Calculated properties

When BaRaSe₂ in P4/mmm, no. 123 ((1+1) SL) is calculated with DFT (r2SCAN), the low-frequency dielectric constant is 12.8.

When fergusonite LaNbO4 in C2/c (+1% biaxial strain in the (010) plane) is calculated with DFT (r2SCAN), the low-frequency dielectric constant is 22.6. Experimentally, unstrained LaNbO4 (C2/c) has a static permittivity of 19.3 (microwave dielectric ceramic).

We ran r²SCAN+D3(BJ) on CaHfO₃ in R3̄, no. 148 and found that its low-frequency dielectric constant is 12.8.

When NaTlCdTe₂ in C2/m, no. 12 is calculated with DFT (PBEsol) (remark: doubtful), the low-frequency dielectric constant is 18.6.